Calculated properties

Task: estimate the PBEsol result for monoclinic Li2LaBiSe3S [Pm].
Answer: formation energy per atom -1.2 eV per atom

Task: estimate the evGW@r²SCAN result for monoclinic AlSiTe3 [C2/m] ((001) plane strained biaxially by +1%).
Answer: calculated band gap 1.9 eV